Relaxed structures from a DFT study of these cases:
- N on O's site with added H near the interface of amorphous SiO2 on amorphous InGaZnO4
- N on O's site near the interface of amorphous SiO2 on amorphous InGaZnO4

They can include metastable forms and reference structures, such as a clean host or a free molecule. Learned potentials proposed many of the starting structures, and made any amorphous part.

A periodic cell (Ga20HIn20NO149Si35Zn20, charge +5, net moment 1 μB), relaxed in r2SCAN:
246
Lattice="11 0 0 0 11 0 0 0 26.3236" pbc="T T T"
Zn 8.66 1.954 0.144
O 6.822 4.479 0.102
Si 9.269 9.984 0.067
O 7.604 10.005 0.214
O 6.621 1.835 0.313
Zn 0.624 5.761 0.297
O 4.393 10.333 0.32
Ga 6.092 0.08 0.543
O 9.832 0.471 0.461
O 1.853 2.424 0.589
O 4.559 3.682 0.631
O 1.648 7.441 0.573
O 1.682 10.306 0.663
In 5.418 5.814 0.961
O 6.903 7.302 1.015
O 9.976 8.924 1.079
O 9.694 5.741 1.208
In 0.673 0.96 1.501
O 9.112 3.027 1.721
Zn 2.878 3.743 1.779
Ga 0.872 8.745 1.793
O 1.146 4.824 2.023
In 8.769 7.438 2.031
O 5.907 0.003 2.361
Ga 10.435 4.076 2.416
Zn 4.29 9.71 2.471
O 4.315 5.627 2.679
Zn 7.778 2.599 2.916
O 2.501 8.748 2.863
O 10.853 7.649 3.114
O 0.338 10.502 3.064
O 3.255 0.236 3.185
O 0.362 2.375 3.181
O 3.328 3.013 3.577
O 6.111 3.059 3.597
Zn 3.62 7.254 3.553
O 8.118 8.714 3.619
Zn 7.264 10.429 3.629
In 4.802 1.446 3.664
Zn 0.757 6.004 3.711
Ga 5.439 4.76 3.88
O 6.979 5.802 3.926
Ga 1.962 10.295 4.034
O 8.293 1.128 4.084
O 10.114 4.874 4.056
O 5.041 8.472 4.157
In 10.345 0.913 4.456
Ga 1.795 2.612 4.467
O 2.335 6.422 4.774
Zn 6.769 7.619 4.808
In 9.874 8.422 4.834
O 5.911 0.14 4.998
O 1.438 0.947 5.25
In 8.455 5.11 5.282
O 4.704 4.926 5.55
O 1.764 9.385 5.606
O 1.554 3.953 5.733
O 9.699 10.318 5.701
Zn 4.963 9.547 5.8
O 8.504 7.14 5.878
In 7.177 1.385 6.064
O 10.03 2.459 6.06
Ga 1.849 7.67 6.135
Ga 2.942 5.151 6.169
O 0.073 7.308 6.16
O 7.28 3.67 6.387
H 9.983 10.561 6.611
N 9.135 1.9 6.872
Zn 0.038 3.964 6.882
O 6.173 8.288 6.912
O 5.357 2.071 7.027
Ga 5.394 3.927 6.964
O 3.848 10.385 7.072
In 1.754 10.824 7.21
O 9.44 5.057 7.278
O 2.896 6.727 7.301
Ga 9.852 6.912 7.488
O 3.564 4.135 7.68
O 7.267 0.015 7.792
Ga 4.378 0.855 7.949
O 10.898 0.37 8.016
Ga 7.404 9.144 8.009
O 9.103 2.468 8.085
Zn 5.341 6.906 8.079
O 9.14 8.487 8.231
Ga 7.915 4.112 8.313
O 6.145 5.087 8.25
O 2.661 1.364 8.482
O 1.475 9.157 8.656
Ga 2.517 3.166 8.78
O 0.668 3.532 8.803
O 0.222 6.505 8.841
Zn 10.543 9.641 8.789
Zn 10.557 1.765 9.298
Ga 6.947 0.951 9.364
In 2.257 7.221 9.366
O 4.355 7.726 9.485
O 5.119 0.496 9.635
O 6.926 2.842 9.564
Ga 10.724 4.977 9.675
O 8.863 4.861 9.826
O 6.976 8.992 9.819
Zn 5.364 4.084 10.006
In 5.002 9.441 10.346
O 3.565 3.188 10.361
Zn 1.448 9.814 10.562
O 3.197 5.803 10.698
O 10.541 10.345 10.736
O 7.878 0.427 10.833
O 6.145 5.687 10.855
O 9.919 2.306 11.141
In 3.558 1.276 11.234
Ga 7.939 5.712 11.249
In 8.564 9.394 11.189
O 3.231 10.22 11.227
O 0.499 4.949 11.341
O 1.606 8.051 11.349
Ga 4.67 6.534 11.531
Zn 2.404 4.314 11.596
O 8.904 7.211 11.687
In 7.799 2.328 11.751
O 1.5 1.601 11.89
Ga 10.811 0.864 11.988
O 5.691 2.071 12.102
O 4.927 8.294 12.219
Zn 10.382 3.839 12.508
O 7.87 4.311 12.517
In 0.447 6.792 12.527
In 2.869 8.871 13.067
O 7.739 9.335 13.095
O 4.647 5.508 13.201
O 9.995 10.886 13.321
O 3.681 1.118 13.355
O 2.453 4.124 13.537
Si 5.268 1.408 13.578
O 10.251 5.468 13.644
O 2.35 6.787 13.585
Zn 8.654 7.66 13.69
O 10.521 8.281 13.658
Ga 5.922 9.001 13.739
O 5.995 10.959 13.713
O 1.425 10.139 13.834
O 8.318 1.926 13.914
O 10.863 2.518 13.866
In 6.271 4.243 13.988
Zn 7.951 0.027 14.096
In 1.962 2.061 14.093
Si 3.221 5.492 14.068
Si 10.896 9.776 14.157
O 6.768 7.506 14.51
O 5.56 2.496 14.693
O 4.245 9.044 14.691
Si 9.562 2.412 14.874
Si 9.911 5.344 15.233
O 9.239 3.888 15.451
O 3.569 5.57 15.618
O 8.827 6.534 15.564
O 6.576 5.144 15.728
O 10.313 9.862 15.67
Si 7.172 6.601 15.819
O 9.905 1.407 16.074
O 2.12 1.955 16.064
O 0.268 5.546 16.053
Si 4.177 9.606 16.249
O 5.48 10.547 16.367
O 7.952 10.795 16.44
O 2.843 10.442 16.53
Si 9.581 10.921 16.647
O 4.474 3.631 17.072
Si 3.717 5.036 17.149
Si 2.545 0.914 17.202
O 6.79 7.335 17.187
O 4.364 8.398 17.281
Si 6.596 0.142 17.355
O 6.391 1.731 17.544
Si 0.696 5.476 17.617
O 2.209 4.924 17.736
Si 5.019 2.471 18.038
Si 5.4 7.41 18.039
O 3.862 1.34 18.06
O 4.621 6.002 18.087
O 0.6 6.977 18.218
O 9.99 10.676 18.162
O 1.365 0.752 18.277
O 10.633 4.524 18.369
O 6.599 10.424 18.804
Si 10.965 0.654 19.035
O 10.152 2.038 19.083
O 5.322 3.128 19.488
O 5.866 7.988 19.484
Si 10.367 3.531 19.615
O 2.591 8.03 19.607
Si 1.101 7.392 19.691
Si 5.907 9.547 19.983
O 4.347 9.901 20.257
O 9.043 3.975 20.448
O 0.134 8.477 20.399
O 0.204 0.097 20.518
O 3.121 4.246 20.465
O 0.658 3.512 20.589
O 1.157 6.068 20.613
Si 4.677 3.936 20.712
Si 3.308 8.807 20.837
O 5.379 5.384 20.993
Si 1.691 4.63 21.081
Si 0.592 9.751 21.302
O 6.636 9.755 21.407
O 2.166 9.605 21.658
O 4.007 7.667 21.781
Si 8.723 3.981 22.02
O 4.813 3.034 22.052
Si 4.975 6.433 22.155
O 7.429 3.108 22.424
O 8.494 5.498 22.544
O 1.796 4.701 22.706
O 10.826 9.797 22.713
O 10.062 3.482 22.795
O 6.339 7.063 22.751
O 8.793 8.127 22.765
O 6.024 0.901 22.921
Si 6.723 10.451 22.874
Si 6.028 2.502 22.956
Si 7.893 6.85 23.114
O 8.32 10.699 23.116
Si 9.396 9.52 23.338
O 4.268 5.55 23.357
Si 2.848 4.98 23.879
O 6.085 9.61 24.113
Si 10.449 3.443 24.346
O 5.72 2.995 24.491
O 0.579 2.314 24.632
O 2.894 3.585 24.745
O 7.847 6.761 24.768
O 2.327 6.183 24.885
O 9.623 9.418 24.943
O 2.79 8.992 25.049
O 2.767 0.813 25.072
O 8.997 3.144 25.076
O 10.776 4.885 25.081
Si 2.07 2.291 25.28
In 6.434 8.226 25.508
Si 2.817 7.503 25.714
In 8.695 5.152 25.8
Si 2.908 10.397 25.878
Si 5.841 3.204 26.067
O 4.403 7.268 26.14

A periodic cell (Ga20HIn20NO149Si35Zn20, charge +6), relaxed in r2SCAN:
246
Lattice="11 0 0 0 11 0 0 0 26.3236" pbc="T T T"
Zn 8.72 1.894 0.149
O 6.845 4.429 0.078
Si 9.292 9.935 0.1
O 7.629 9.938 0.248
O 6.672 1.773 0.28
O 4.422 10.263 0.346
Zn 0.637 5.657 0.36
Ga 6.129 0.027 0.531
O 9.865 0.406 0.535
O 1.648 7.343 0.539
O 1.863 2.377 0.622
O 4.607 3.586 0.651
O 1.687 10.236 0.672
In 5.43 5.756 0.941
O 6.914 7.244 0.982
O 9.995 8.845 1.085
O 9.691 5.626 1.257
In 0.727 0.883 1.571
O 9.148 2.91 1.779
Zn 2.901 3.697 1.797
Ga 0.876 8.622 1.752
In 8.767 7.36 2.005
O 1.149 4.736 2.099
O 5.957 0.003 2.364
Zn 4.329 9.622 2.402
Ga 10.454 3.98 2.479
O 4.324 5.525 2.662
O 2.529 8.623 2.774
Zn 7.832 2.422 2.952
O 3.233 0.174 3.074
O 10.84 7.543 3.089
O 0.385 10.37 3.133
O 0.369 2.231 3.294
In 4.774 1.366 3.626
O 3.346 2.945 3.602
Zn 3.629 7.167 3.579
O 8.096 8.64 3.609
O 6.191 2.918 3.721
Zn 7.197 10.319 3.68
Ga 5.45 4.641 3.849
Zn 0.741 5.956 3.831
O 6.965 5.729 3.903
Ga 2.061 10.107 3.95
O 5.049 8.445 4.098
O 8.376 1.003 4.238
O 10.148 4.713 4.157
Ga 1.821 2.538 4.518
In 10.44 0.678 4.596
O 2.341 6.415 4.822
Zn 6.732 7.557 4.789
In 9.864 8.389 4.778
O 5.862 0.073 5.025
In 8.423 5.039 5.25
O 1.522 0.885 5.367
O 4.719 4.846 5.507
O 2.436 9.338 5.549
O 1.593 3.892 5.787
Zn 4.787 9.51 5.794
In 7.102 1.487 5.925
O 8.519 7.049 5.851
O 10.081 10.102 5.925
O 0.109 7.202 6.037
Ga 2.975 5.152 6.12
Ga 1.85 7.759 6.305
O 10.214 2.186 6.418
O 7.386 3.547 6.414
O 5.282 2.101 6.848
O 6.108 8.278 6.843
Zn 0.094 4.004 6.918
Ga 5.415 3.958 6.996
N 9.24 1.786 7.108
In 1.938 10.788 7.202
O 9.419 4.93 7.291
O 3.045 6.697 7.288
Ga 9.849 6.827 7.376
O 4.033 10.32 7.418
O 3.624 4.189 7.698
H 8.347 0.087 7.816
Zn 10.476 9.607 7.834
O 7.384 0.013 7.898
O 6.259 5.345 7.919
Zn 5.038 6.893 7.872
Ga 4.436 0.984 7.962
O 1.375 8.802 7.952
Ga 7.324 8.882 8.057
O 9.077 8.358 8.199
O 9.235 2.088 8.313
Ga 7.789 4.346 8.337
O 2.729 1.478 8.498
O 0.342 0.13 8.611
O 0.196 6.382 8.703
Ga 2.525 3.304 8.784
O 0.656 3.53 8.855
O 6.773 2.968 9.265
In 2.115 7.274 9.305
Ga 6.94 1.143 9.531
O 4.309 7.707 9.481
O 5.132 0.649 9.668
Zn 10.92 1.739 9.671
Ga 10.634 4.964 9.676
O 6.886 9.057 9.832
O 8.775 4.916 9.861
In 4.878 9.54 10.16
Zn 0.917 9.997 10.34
O 3.388 3.23 10.459
Zn 5.359 3.806 10.473
O 3 5.887 10.614
O 6.042 5.623 10.763
In 3.124 1.197 10.917
O 3.023 10.146 10.934
O 7.662 0.566 11.049
O 10.157 10.364 11.033
O 1.299 8.195 11.107
O 1.079 1.231 11.183
Ga 4.57 6.636 11.206
O 0.397 5.014 11.332
Ga 7.819 5.707 11.314
In 8.345 9.474 11.333
O 9.773 2.38 11.459
Zn 2.304 4.449 11.595
O 8.729 7.25 11.751
O 5.661 2.619 12.032
O 4.802 8.341 12.077
Ga 10.596 0.808 12.246
In 7.792 2.324 12.226
In 0.245 6.925 12.408
Zn 10.501 3.823 12.63
O 7.686 4.432 12.665
In 2.737 9.011 12.835
O 3.45 1.315 12.992
O 4.439 5.735 13.056
Si 5.008 1.781 13.331
O 7.456 9.362 13.299
O 2.242 4.381 13.542
O 2.18 7.022 13.513
O 6.01 0.591 13.587
O 10.291 5.472 13.649
O 9.772 10.872 13.625
Zn 8.543 7.654 13.736
O 10.374 8.277 13.73
Ga 5.791 8.633 13.661
O 1.261 10.15 13.701
O 0.091 2.364 13.895
In 5.967 4.537 13.947
Si 3.074 5.75 13.999
O 8.419 1.998 14.213
Si 10.801 9.749 14.262
Zn 7.7 0.096 14.389
In 2.332 2.473 14.428
O 4.716 2.928 14.434
O 6.649 7.114 14.361
O 4.257 9.184 14.543
Si 9.81 2.365 15.002
Si 10.005 5.386 15.248
O 3.559 5.679 15.531
O 9.619 3.861 15.576
O 8.795 6.466 15.55
O 6.622 4.94 15.804
Si 7.16 6.425 15.81
O 10.439 9.769 15.846
O 0.308 5.804 16.073
Si 4.263 9.742 16.117
O 10.136 1.347 16.189
O 2.04 2.125 16.328
O 5.642 10.58 16.255
O 2.983 10.668 16.363
O 8.057 10.874 16.497
Si 9.704 10.89 16.752
O 6.747 7.372 17.026
O 4.426 3.718 17.063
Si 3.701 5.145 17.093
O 4.368 8.525 17.154
Si 6.651 0.236 17.341
Si 2.603 0.971 17.297
O 6.396 1.83 17.422
Si 0.703 5.616 17.638
O 2.211 5.041 17.694
Si 5.39 7.528 17.93
Si 5.058 2.579 18.012
O 4.609 6.126 17.998
O 3.937 1.408 18.115
O 0.627 7.079 18.311
O 10.029 10.666 18.292
O 1.482 0.56 18.36
O 10.664 4.612 18.359
O 6.591 10.57 18.805
O 10.339 2.071 19.018
Si 0.061 0.64 19.108
O 5.433 3.248 19.433
O 5.903 8.101 19.352
Si 10.459 3.566 19.579
O 2.663 8.083 19.673
Si 1.168 7.456 19.777
Si 5.947 9.62 19.965
O 4.401 9.957 20.302
O 9.122 3.925 20.433
O 3.217 4.314 20.426
O 0.752 3.564 20.543
O 0.213 8.54 20.496
O 0.274 0.165 20.624
Si 4.771 4.002 20.689
O 1.243 6.119 20.68
Si 3.385 8.854 20.905
O 5.468 5.447 21.004
Si 1.785 4.659 21.072
O 6.71 9.74 21.382
Si 0.677 9.81 21.397
O 2.253 9.652 21.742
O 4.113 7.712 21.828
O 4.902 3.055 21.998
Si 8.796 3.968 22.004
Si 5.048 6.451 22.201
O 7.501 3.107 22.432
O 8.559 5.501 22.484
O 1.889 4.625 22.693
O 10.128 3.481 22.802
O 6.408 7.055 22.847
O 8.866 8.128 22.768
O 10.904 9.831 22.803
O 6.077 0.893 22.86
Si 6.088 2.494 22.926
Si 6.784 10.445 22.854
Si 7.989 6.835 23.122
O 8.379 10.696 23.104
O 4.33 5.523 23.361
Si 9.452 9.522 23.361
Si 2.913 4.927 23.88
O 6.151 9.625 24.118
Si 10.503 3.395 24.354
O 5.747 2.951 24.468
O 0.631 2.265 24.634
O 2.938 3.545 24.776
O 2.363 6.139 24.843
O 7.976 6.732 24.777
O 9.636 9.404 24.966
O 2.812 0.77 25.117
O 9.05 3.08 25.081
O 10.823 4.827 25.113
O 2.809 8.943 25.063
Si 2.109 2.248 25.311
In 6.479 8.165 25.455
Si 2.834 7.439 25.694
In 8.733 5.085 25.805
Si 2.927 10.34 25.9
Si 5.877 3.14 26.048
O 4.422 7.212 26.127

A periodic cell (Ga20HIn20NO149Si35Zn20, charge +6), relaxed in r2SCAN:
246
Lattice="11 0 0 0 11 0 0 0 26.3236" pbc="T T T"
O 6.835 4.45 0.06
Si 9.281 9.955 0.098
Zn 8.692 1.929 0.178
O 7.618 9.959 0.245
O 6.656 1.797 0.278
Zn 0.636 5.696 0.35
O 4.42 10.299 0.362
Ga 6.128 0.054 0.549
O 9.848 0.431 0.521
O 1.65 7.38 0.532
O 1.848 2.404 0.62
O 4.594 3.624 0.639
O 1.685 10.275 0.673
In 5.416 5.785 0.896
O 6.922 7.258 0.971
O 9.987 8.873 1.089
O 9.684 5.649 1.261
In 0.698 0.915 1.557
O 9.144 2.917 1.813
Zn 2.895 3.717 1.781
Ga 0.881 8.662 1.754
In 8.758 7.388 2.021
O 1.15 4.769 2.087
O 5.98 0.037 2.384
Zn 4.342 9.667 2.422
Ga 10.448 4.021 2.463
O 4.334 5.602 2.636
O 2.533 8.672 2.776
Zn 7.863 2.444 3.043
O 3.272 0.21 3.108
O 10.848 7.566 3.084
O 0.392 10.406 3.122
O 0.37 2.259 3.284
In 4.81 1.431 3.621
O 3.35 2.986 3.583
O 6.181 3.008 3.633
Zn 3.637 7.224 3.575
O 8.11 8.689 3.629
Zn 7.207 10.374 3.717
Ga 5.481 4.719 3.786
Zn 0.766 5.979 3.813
O 6.997 5.797 3.9
Ga 2.066 10.159 3.956
O 10.163 4.742 4.149
O 5.066 8.496 4.105
O 8.38 1.026 4.314
Ga 1.829 2.566 4.49
In 10.456 0.716 4.597
O 2.35 6.466 4.816
Zn 6.759 7.609 4.819
In 9.894 8.407 4.779
O 5.849 0.173 5.068
In 8.444 5.066 5.235
O 1.547 0.916 5.348
O 4.725 4.894 5.445
O 2.397 9.365 5.556
O 1.591 3.938 5.736
Zn 4.82 9.546 5.787
O 8.546 7.07 5.854
O 10.146 10.122 5.901
In 7.208 1.347 6.141
Ga 2.974 5.191 6.083
O 0.127 7.224 6.063
Ga 1.853 7.794 6.34
O 7.403 3.558 6.414
O 10.27 2.176 6.465
O 6.142 8.313 6.842
Zn 0.117 4.032 6.893
Ga 5.429 4.019 6.896
N 9.281 1.8 7.157
O 5.462 2.155 7.182
In 1.94 10.798 7.183
O 9.449 4.967 7.283
O 3.064 6.716 7.288
Ga 9.855 6.893 7.395
O 4.028 10.309 7.4
O 3.633 4.181 7.613
Zn 10.376 9.747 7.831
O 7.305 0.017 7.874
O 6.259 5.321 7.944
Zn 5.098 6.945 7.874
Ga 4.474 0.91 8.04
O 1.386 8.825 8.031
Ga 7.347 9.091 8.014
O 9.067 8.416 8.197
Ga 7.844 4.402 8.271
O 9.289 2.084 8.358
O 2.763 1.471 8.496
H 6.222 2.616 8.526
O 0.385 0.167 8.595
O 0.173 6.409 8.739
Ga 2.585 3.305 8.755
O 0.713 3.571 8.823
O 6.823 2.824 9.294
In 2.14 7.22 9.299
O 4.341 7.669 9.508
Ga 7.033 0.779 9.555
Zn 0.011 1.785 9.615
Ga 10.638 4.958 9.67
O 5.138 0.601 9.768
O 6.908 9.185 9.835
O 8.767 4.858 9.854
In 4.872 9.496 10.227
Zn 0.944 9.84 10.198
O 3.42 3.196 10.444
Zn 5.329 3.782 10.605
O 3.016 5.821 10.598
O 6.043 5.574 10.753
In 3.101 1.16 10.921
O 2.972 10.109 10.926
O 10.221 10.287 10.945
O 1.332 8.113 11.124
O 7.733 0.495 11.154
O 1.078 1.399 11.213
Ga 4.569 6.587 11.221
O 0.389 4.975 11.333
Ga 7.812 5.66 11.32
In 8.405 9.399 11.361
O 9.74 2.373 11.453
Zn 2.289 4.388 11.581
O 8.705 7.207 11.752
Ga 10.569 0.76 12.109
O 5.676 2.538 12.056
O 4.796 8.3 12.1
In 7.796 2.295 12.246
In 0.27 6.869 12.431
Zn 10.505 3.782 12.63
O 7.659 4.4 12.677
In 2.72 8.968 12.84
O 3.428 1.303 12.996
O 4.45 5.667 13.047
O 7.474 9.318 13.324
Si 4.995 1.72 13.356
O 2.249 4.327 13.531
O 2.192 6.968 13.522
O 9.787 10.87 13.532
O 5.943 0.479 13.6
O 10.265 5.445 13.654
O 10.368 8.278 13.671
Ga 5.789 8.626 13.684
O 1.278 10.132 13.711
Zn 8.545 7.609 13.752
O 0.061 2.398 13.947
In 5.97 4.49 14.009
Si 3.084 5.689 13.993
O 8.38 1.956 14.24
Si 10.794 9.752 14.212
Zn 7.669 0.063 14.38
In 2.25 2.406 14.412
O 6.622 7.086 14.374
O 4.752 2.869 14.461
O 4.239 9.146 14.556
Si 9.77 2.361 15.021
Si 9.976 5.361 15.254
O 3.577 5.63 15.521
O 8.785 6.472 15.549
O 9.535 3.854 15.591
Si 7.148 6.425 15.827
O 10.392 9.768 15.786
O 6.632 4.933 15.851
O 0.289 5.761 16.071
Si 4.243 9.717 16.125
O 10.115 1.337 16.198
O 2.048 2.113 16.332
O 5.622 10.553 16.263
O 2.966 10.648 16.368
O 8.037 10.85 16.49
Si 9.684 10.872 16.734
O 6.736 7.381 17.036
O 4.424 3.693 17.073
Si 3.7 5.119 17.093
O 4.344 8.506 17.169
Si 6.636 0.213 17.34
Si 2.599 0.955 17.302
O 6.39 1.807 17.424
Si 0.693 5.591 17.636
O 2.206 5.031 17.684
Si 5.376 7.515 17.94
Si 5.054 2.554 18.02
O 4.607 6.105 17.995
O 3.934 1.382 18.122
O 0.608 7.06 18.298
O 10.032 10.633 18.267
O 1.476 0.551 18.366
O 10.663 4.584 18.364
O 6.585 10.548 18.803
O 10.319 2.046 19.017
Si 0.046 0.616 19.098
O 5.429 3.223 19.441
O 5.886 8.084 19.364
Si 10.448 3.538 19.584
O 2.641 8.074 19.66
Si 1.15 7.438 19.765
Si 5.933 9.609 19.965
O 4.385 9.948 20.291
O 9.111 3.904 20.433
O 3.199 4.286 20.41
O 0.195 8.514 20.497
O 0.243 0.137 20.613
O 0.737 3.537 20.555
Si 4.755 3.988 20.685
O 1.23 6.094 20.654
Si 3.365 8.845 20.891
O 5.442 5.439 20.99
Si 1.773 4.64 21.064
O 6.697 9.744 21.378
Si 0.657 9.79 21.392
O 2.236 9.644 21.728
O 4.089 7.703 21.814
O 4.883 3.054 22.001
Si 8.784 3.974 22.004
Si 5.035 6.45 22.185
O 7.484 3.124 22.441
O 8.552 5.515 22.459
O 1.885 4.637 22.685
O 10.111 3.495 22.813
O 6.399 7.063 22.808
O 8.854 8.137 22.759
O 10.897 9.821 22.805
Si 6.778 10.454 22.846
O 6.072 0.901 22.854
Si 6.073 2.501 22.928
Si 7.974 6.843 23.1
O 8.373 10.705 23.093
O 4.327 5.532 23.358
Si 9.44 9.527 23.358
Si 2.901 4.955 23.874
O 6.143 9.632 24.105
Si 10.493 3.417 24.363
O 5.724 2.957 24.466
O 0.624 2.287 24.634
O 2.921 3.582 24.784
O 2.354 6.182 24.823
O 7.951 6.738 24.755
O 9.614 9.409 24.965
O 2.817 0.806 25.121
O 9.048 3.105 25.104
O 10.817 4.855 25.112
O 2.808 8.987 25.061
Si 2.101 2.278 25.311
In 6.49 8.195 25.454
Si 2.83 7.479 25.68
In 8.725 5.116 25.805
Si 2.929 10.378 25.908
Si 5.864 3.16 26.044
O 4.421 7.249 26.1

A periodic cell (Ga20HIn20NO149Si35Zn20, charge +6), relaxed in r2SCAN:
246
Lattice="11 0 0 0 11 0 0 0 26.3236" pbc="T T T"
O 6.778 4.458 0.082
Si 9.291 9.977 0.133
Zn 8.722 1.92 0.229
O 6.625 1.786 0.32
Zn 0.586 5.694 0.343
O 7.627 9.979 0.264
Ga 6.092 0.026 0.429
O 1.874 2.33 0.531
O 1.592 7.404 0.546
O 9.897 0.431 0.581
O 4.535 3.625 0.61
O 1.775 10.248 0.579
In 5.345 5.798 0.892
O 6.863 7.267 0.925
O 9.961 8.854 1.109
O 9.661 5.664 1.27
In 0.839 0.85 1.596
Zn 2.867 3.659 1.746
O 9.086 2.962 1.841
Ga 0.813 8.613 1.825
Zn 3.783 9.902 1.84
O 1.141 4.714 2.034
In 8.696 7.362 1.998
O 5.627 10.792 2.216
Ga 10.485 3.927 2.479
O 4.34 5.596 2.663
O 2.567 8.69 2.775
O 2.967 0.368 2.929
Zn 7.846 2.36 3.085
O 10.857 7.517 3.106
O 0.397 10.305 3.115
O 0.371 2.198 3.294
O 6.08 2.894 3.43
In 4.713 1.34 3.52
Zn 6.477 9.672 3.541
O 3.309 2.979 3.587
Zn 3.708 7.253 3.584
O 8.04 8.532 3.629
Ga 5.444 4.601 3.779
Zn 0.804 5.944 3.806
O 6.979 5.665 3.915
Ga 2.065 10.184 4.019
O 10.275 4.673 4.164
O 8.401 1.004 4.318
O 5.182 8.286 4.343
Ga 1.816 2.523 4.527
In 10.418 0.648 4.582
O 2.397 6.407 4.801
In 9.846 8.368 4.763
O 5.658 10.99 4.925
Zn 6.772 7.376 5.048
In 8.519 5.011 5.129
O 1.565 0.82 5.343
O 4.739 4.731 5.47
O 2.534 9.315 5.553
O 1.594 3.854 5.837
O 7.453 3.306 5.948
O 8.579 6.957 5.871
Zn 4.763 9.404 5.938
O 10.171 10.052 5.9
In 7.142 1.012 5.99
O 0.124 7.164 6.014
Ga 3.008 5.12 6.097
Ga 1.871 7.722 6.289
O 10.286 2.039 6.552
H 8.077 3.318 6.686
O 5.464 2.018 6.938
Zn 0.078 3.946 6.983
Ga 5.421 3.854 6.955
O 6.202 8.244 6.956
N 9.279 1.617 7.191
In 1.996 10.744 7.236
O 9.29 4.778 7.344
O 3.108 6.667 7.266
Ga 9.864 6.787 7.371
O 4.072 10.245 7.564
O 3.676 4.147 7.686
O 6.35 5.242 7.778
Zn 10.477 9.616 7.822
Zn 5.117 6.86 7.893
O 1.408 8.739 7.927
O 7.225 10.968 7.878
Ga 4.533 0.927 8.03
Ga 7.398 9.053 8.111
O 9.115 8.335 8.187
O 9.24 1.879 8.402
O 2.797 1.454 8.461
O 0.244 6.266 8.612
O 0.43 0.063 8.653
Ga 7.774 4.513 8.672
Ga 2.576 3.264 8.781
O 0.699 3.483 8.887
In 2.178 7.233 9.281
Ga 7.058 1.071 9.431
O 6.892 2.977 9.36
O 4.382 7.685 9.489
Zn 10.961 1.68 9.693
Ga 10.729 4.936 9.723
O 5.175 0.689 9.772
O 6.95 9.066 9.909
O 8.882 5.03 10.028
In 4.927 9.543 10.152
Zn 0.947 9.931 10.337
O 3.454 3.2 10.454
Zn 5.397 3.759 10.538
O 3.087 5.851 10.587
O 6.142 5.613 10.719
In 3.171 1.163 10.928
O 3.042 10.107 10.942
O 7.714 0.606 11.035
O 1.313 8.136 11.064
O 10.232 10.41 11.065
O 1.143 1.321 11.222
Ga 4.646 6.625 11.196
O 0.498 5.029 11.359
In 8.399 9.547 11.381
O 9.834 2.416 11.473
Ga 7.865 5.786 11.47
Zn 2.392 4.429 11.601
O 8.791 7.319 11.839
O 4.853 8.33 12.089
In 7.849 2.37 12.174
O 5.712 2.674 12.162
Ga 10.677 0.848 12.283
In 0.268 6.943 12.429
Zn 10.598 3.83 12.644
O 7.71 4.457 12.733
In 2.791 9.009 12.85
O 3.473 1.317 12.999
O 4.495 5.692 13.046
O 7.512 9.398 13.344
Si 5.028 1.74 13.383
O 2.239 7.015 13.493
O 5.989 0.509 13.591
O 2.295 4.367 13.551
O 10.317 5.478 13.644
O 9.835 10.89 13.642
Ga 5.83 8.683 13.671
O 1.324 10.161 13.721
Zn 8.597 7.737 13.819
O 10.452 8.289 13.791
O 0.119 2.366 13.914
In 5.974 4.458 13.991
Si 3.126 5.743 13.991
O 8.43 2.007 14.19
Si 10.862 9.776 14.294
Zn 7.715 0.132 14.397
O 6.668 7.159 14.376
In 2.376 2.467 14.462
O 4.733 2.845 14.531
O 4.282 9.2 14.557
Si 9.815 2.377 14.997
Si 10.012 5.395 15.239
O 3.598 5.684 15.528
O 8.803 6.475 15.546
O 9.615 3.873 15.563
O 6.622 4.962 15.82
Si 7.162 6.446 15.807
O 10.477 9.807 15.874
O 0.315 5.817 16.061
Si 4.28 9.762 16.129
O 10.129 1.376 16.2
O 5.645 10.618 16.273
O 2.032 2.124 16.355
O 2.992 10.675 16.385
O 8.064 10.899 16.506
Si 9.711 10.919 16.766
O 6.77 7.379 17.043
O 4.423 3.736 17.093
Si 3.712 5.17 17.101
O 4.395 8.544 17.163
Si 2.608 0.975 17.323
Si 6.66 0.264 17.358
O 6.401 1.857 17.46
Si 0.705 5.658 17.629
O 2.216 5.087 17.688
Si 5.413 7.544 17.941
Si 5.055 2.599 18.045
O 4.621 6.147 18.01
O 3.94 1.421 18.139
O 0.629 7.135 18.276
O 10.023 10.703 18.311
O 1.491 0.556 18.391
O 10.662 4.666 18.361
O 6.61 10.586 18.815
O 10.366 2.115 18.992
Si 0.062 0.675 19.121
O 5.916 8.119 19.367
O 5.41 3.272 19.471
Si 10.44 3.606 19.568
Si 1.161 7.517 19.745
O 2.659 8.137 19.657
Si 5.961 9.64 19.972
O 4.416 9.987 20.305
O 9.075 3.927 20.392
O 3.181 4.357 20.426
O 0.208 8.602 20.467
O 0.246 0.221 20.648
O 0.707 3.622 20.565
O 1.22 6.176 20.641
Si 4.73 4.035 20.714
Si 3.377 8.899 20.895
O 5.433 5.476 21.044
Si 1.749 4.722 21.062
O 6.726 9.762 21.388
Si 0.666 9.855 21.395
O 2.248 9.708 21.724
O 4.084 7.752 21.829
O 4.829 3.091 22.029
Si 8.724 4.038 21.955
Si 5.01 6.494 22.227
O 8.496 5.597 22.343
O 7.421 3.205 22.414
O 1.837 4.723 22.68
O 6.081 0.936 22.817
O 10.024 3.567 22.803
O 8.829 8.191 22.792
O 10.911 9.838 22.812
Si 6.809 10.501 22.841
Si 6.042 2.535 22.928
O 6.363 7.108 22.894
Si 7.965 6.879 23.1
O 8.401 10.762 23.093
O 4.278 5.585 23.394
Si 9.453 9.573 23.379
Si 2.862 4.952 23.878
O 6.188 9.7 24.127
Si 10.395 3.446 24.351
O 5.715 2.939 24.484
O 0.527 2.322 24.59
O 2.888 3.535 24.7
O 7.977 6.727 24.749
O 2.627 0.771 24.85
O 2.301 6.105 24.909
O 2.689 8.908 24.905
O 9.637 9.468 24.986
O 8.973 3.09 25.113
O 10.731 4.87 25.111
Si 2.02 2.257 25.207
In 6.481 8.175 25.396
Si 2.832 10.365 25.624
Si 2.756 7.466 25.676
In 8.67 5.1 25.852
Si 5.836 3.149 26.065
O 4.344 7.299 26.121
O 4.362 10.385 26.313
